Simulation summary

Task: estimate the r²SCAN+U result for ScWO4 [No. 65] (at 600 K).
Answer: frequency ω at which the normalized cumulative κ_L reaches 50% 96 cm-1 and frequency ω at which the normalized cumulative κ_L reaches 90% 280 cm-1

Task: estimate the r2SCAN result for LuTa7O19 [No. 188] (at 300 K).
Answer: frequency ω at which the normalized cumulative κ_L reaches 50% 72 cm-1 and frequency ω at which the normalized cumulative κ_L reaches 90% 301 cm-1

Q: What does r2SCAN give for TiMnCoSn [No. 216] (at 300 K)?
A: The frequency ω at which the normalized cumulative κ_L reaches 50% is 53 cm-1 and the frequency ω at which the normalized cumulative κ_L reaches 90% is 146 cm-1.

Q: What does r2SCAN give for SrGe3S4 [Pm] (at 600 K)?
A: The frequency ω at which the normalized cumulative κ_L reaches 50% is 52 cm-1 and the frequency ω at which the normalized cumulative κ_L reaches 90% is 145 cm-1.

Task: estimate the r²SCAN+rVV10 result for ordered Mg0.5Zn0.5Se [No. 115] (at 300 K).
Answer: frequency ω at which the normalized cumulative κ_L reaches 50% 47 cm-1 and frequency ω at which the normalized cumulative κ_L reaches 90% 96 cm-1

Q: What does r2SCAN give for tetragonal Fe3B [I-4] (at 600 K)?
A: The frequency ω at which the normalized cumulative κ_L reaches 50% is 76 cm-1 and the frequency ω at which the normalized cumulative κ_L reaches 90% is 202 cm-1.

Task: estimate the r2SCAN result for CaLuO(BO3) [No. 62] (at 600 K).
Answer: frequency ω at which the normalized cumulative κ_L reaches 50% 55 cm-1 and frequency ω at which the normalized cumulative κ_L reaches 90% 312 cm-1

Task: estimate the r²SCAN+rVV10 result for ZnInAsSe [No. 160] (at 600 K).
Answer: frequency ω at which the normalized cumulative κ_L reaches 50% 38 cm-1 and frequency ω at which the normalized cumulative κ_L reaches 90% 78 cm-1

Q: What does r2SCAN give for SrBi2O6 [P63/mcm] (at 300 K)?
A: The frequency ω at which the normalized cumulative κ_L reaches 50% is 46 cm-1 and the frequency ω at which the normalized cumulative κ_L reaches 90% is 164 cm-1.

Task: estimate the r²SCAN+rVV10 result for GeSi2Se6 [No. 15] (at 600 K).
Answer: frequency ω at which the normalized cumulative κ_L reaches 50% 30 cm-1 and frequency ω at which the normalized cumulative κ_L reaches 90% 112 cm-1

Q: What does r²SCAN+rVV10 give for As2Te3O11 [P-1] (at 300 K)?
A: The frequency ω at which the normalized cumulative κ_L reaches 50% is 41 cm-1 and the frequency ω at which the normalized cumulative κ_L reaches 90% is 129 cm-1.

Task: estimate the r²SCAN+rVV10 result for CuHg2AlTe4 [No. 31] (at 300 K).
Answer: frequency ω at which the normalized cumulative κ_L reaches 50% 20 cm-1 and frequency ω at which the normalized cumulative κ_L reaches 90% 72 cm-1

Task: estimate the r2SCAN result for AgRuTeO6 [No. 163] (at 600 K).
Answer: frequency ω at which the normalized cumulative κ_L reaches 50% 61 cm-1 and frequency ω at which the normalized cumulative κ_L reaches 90% 272 cm-1

Task: estimate the r2SCAN result for Sr3Al2MoO9 [No. 164] (at 300 K).
Answer: frequency ω at which the normalized cumulative κ_L reaches 50% 98 cm-1 and frequency ω at which the normalized cumulative κ_L reaches 90% 340 cm-1

Q: What does r²SCAN+U give for BaMnIrO6 [No. 149] (at 600 K)?
A: The frequency ω at which the normalized cumulative κ_L reaches 50% is 60 cm-1 and the frequency ω at which the normalized cumulative κ_L reaches 90% is 212 cm-1.

Q: What does r²SCAN+rVV10 give for SrCaY4S8 [No. 160] (at 600 K)?
A: The frequency ω at which the normalized cumulative κ_L reaches 50% is 39 cm-1 and the frequency ω at which the normalized cumulative κ_L reaches 90% is 113 cm-1.